DFT results

hybrid DFT (HSE06) predicts that Au4Ge4BiSb3 (P3m1) has an average DOS within approximately ±0.4 eV of the Fermi level of 0.395 states/eV per atom and an enthalpy of mixing ΔH_mix from the P3m1 end members AuGeBi and AuGeSb of 4.174 meV atom⁻¹.
rev-vdW-DF2 predicts that Ba2LaPt3Sn3 (R32) has an average DOS within approximately ±0.4 eV of the Fermi level of 0.660 states/eV per atom.
r2SCAN+D3(BJ)-ATM+SOC gives In4NAs3 (Pmm2) an average DOS within approximately ±0.4 eV of the Fermi level of 0.046 states/eV per atom.
vdW-DF2 predicts that RhO2 (R-3m) has an average DOS within approximately ±0.4 eV of the Fermi level of 0.912 states/eV per atom.
DFT (LDA) gives NiPt2Au9 (C2/m) an average DOS within approximately ±0.4 eV of the Fermi level of 0.528 states/eV per atom.
DFT (LDA) predicts that BaCaMo4O8 (Amm2) (+3.6% uniaxial strain along [001], other dimensions held) has an average DOS within approximately ±0.4 eV of the Fermi level of 0.341 states/eV per atom.
rVV10 predicts that Ta2Sn2S7Se (P3m1) (-1.5% uniaxial strain along [11-20]) has an average DOS within approximately ±0.4 eV of the Fermi level of 0.338 states/eV per atom, an elastic strain energy of 1.776 meV atom⁻¹ and a longitudinal stress in uniaxial tension (+) or compression (−) of -1.810 GPa.
DFT (LDA) predicts that HfPt (P4/nmm) has an average DOS within approximately ±0.4 eV of the Fermi level of 0.770 states/eV per atom.
hybrid DFT (HSE06) predicts that Ni2Li (P-3m1) has an average DOS within approximately ±0.4 eV of the Fermi level of 0.439 states/eV per atom, a spin polarisation of the electronic states near the Fermi level of -53.67 % and a highest spin magnetic moment among all atomic sites of 0.847 Bohr magnetons.
DFT (PBEsol) gives TiNiSi4 (C2/m) an average DOS within approximately ±0.4 eV of the Fermi level of 0.366 states/eV per atom.
MS2 predicts that Ta10VMo (I4/mmm) has an average DOS within approximately ±0.4 eV of the Fermi level of 1.280 states/eV per atom.
DFT (PBEsol) gives TiNb3W2Al2 (I4mm) an average DOS within approximately ±0.4 eV of the Fermi level of 0.638 states/eV per atom, a polycrystalline shear modulus in the Voigt-Reuss-Hill approximation of 84.41 GPa, an isotropic Young's modulus in the Voigt–Reuss–Hill (VRH) scheme of 219.3 GPa, a highest zone-center phonon frequency of the computed cell of 336.0 1/cm, an enthalpy of mixing ΔH_mix from the P4/mmm end members Ti2WAl and Nb2WAl of -19.77 meV atom⁻¹ and a Poisson's ratio (Voigt–Reuss–Hill average) of 0.299.
DFT (LDA) gives Ti2Ge (I4/mcm) an average DOS within approximately ±0.4 eV of the Fermi level of 0.650 states/eV per atom.
HSEsol+SOC gives BaSr3Ni4Si4 (I4mm) an average DOS within approximately ±0.4 eV of the Fermi level of 0.504 states/eV per atom.
WC gives In2GeSTe2 (Fmm2) an average DOS within approximately ±0.4 eV of the Fermi level of 0.387 states/eV per atom.
AM05 predicts that Sc4Ga5Si3 (Cm) has an average DOS within approximately ±0.4 eV of the Fermi level of 0.559 states/eV per atom.
DFT (LDA) gives HfNb4Mo (Amm2) an average DOS within approximately ±0.4 eV of the Fermi level of 1.208 states/eV per atom.
optB86b-vdW predicts that ZrNbW (Imma) has an average DOS within approximately ±0.4 eV of the Fermi level of 1.103 states/eV per atom.
DFT (PBEsol) gives FeSi (Pm-3m) (remark: doubtful: the average over energy may be far from the value at the Fermi level itself, and can even change the other way) an average DOS within approximately ±0.4 eV of the Fermi level of 0.499 states/eV per atom.
BEEF-vdW gives Cs2HgBr (Cmcm) an average DOS within approximately ±0.4 eV of the Fermi level of 0.522 states/eV per atom.
HSEsol gives Ge7Sb (R3m) (remark: doubtful) an average DOS within approximately ±0.4 eV of the Fermi level of 0.290 states/eV per atom.
DFT (PBEsol) gives HfAg (P4/nmm) an average DOS within approximately ±0.4 eV of the Fermi level of 0.504 states/eV per atom and a highest zone-center phonon frequency of the computed cell of 165.8 1/cm.
DFT (PBEsol) gives CaMnAgGe2 (F222) an average DOS within approximately ±0.4 eV of the Fermi level of 0.480 states/eV per atom, a spin polarisation of the electronic states near the Fermi level of -9.48 %, a highest spin magnetic moment among all atomic sites of 3.416 Bohr magnetons and an enthalpy of mixing ΔH_mix from the I4/mmm end members CaAg2Ge2 and CaMn2Ge2 of 62.58 meV atom⁻¹.
DFT (LDA) predicts that ZrNb2AlC2 (P6_3/mmc) has an average DOS within approximately ±0.4 eV of the Fermi level of 0.314 states/eV per atom.
hybrid DFT (HSE06) gives Hf2Zr8CuAu (I4/mmm) an average DOS within approximately ±0.4 eV of the Fermi level of 0.876 states/eV per atom, a highest zone-center phonon frequency of the computed cell of 203.4 1/cm and an enthalpy of mixing ΔH_mix from the P4/mmm end members HfZr4Cu and HfZr4Au of 1.748 meV atom⁻¹.
HISS predicts that ZrVN2 (P-6) has an average DOS within approximately ±0.4 eV of the Fermi level of 0.306 states/eV per atom.
DFT (r2SCAN) gives Ca3GaO (Pm-3m) an average DOS within approximately ±0.4 eV of the Fermi level of 0.529 states/eV per atom and a highest zone-center phonon frequency of the computed cell of 350.6 1/cm.
DFT (LDA) predicts that Zr3Se2 (I4/mmm) has an average DOS within approximately ±0.4 eV of the Fermi level of 0.605 states/eV per atom.
hybrid DFT (HSE06) gives Nb4Rh4Sn3Sb (P-43m) (-1% biaxial strain in the (111) plane) an average DOS within approximately ±0.4 eV of the Fermi level of 0.705 states/eV per atom, an elastic strain energy of 3.397 meV atom⁻¹ and a mean in-plane stress σ_∥ (positive = tensile) of -2.854 GPa.
MS0 gives CaRhSn (P4/nmm) an average DOS within approximately ±0.4 eV of the Fermi level of 0.590 states/eV per atom.
HISS+SOC predicts that Mg3Sc6Hf2Ti (Cmmm) has an average DOS within approximately ±0.4 eV of the Fermi level of 0.655 states/eV per atom and an enthalpy of mixing ΔH_mix from the P4/mmm end members MgSc2Hf and MgSc2Ti of 7.467 meV atom⁻¹.
LDA (VWN) predicts that Ca4TeSIBr (P2/m) has an average DOS within approximately ±0.4 eV of the Fermi level of 0.526 states/eV per atom.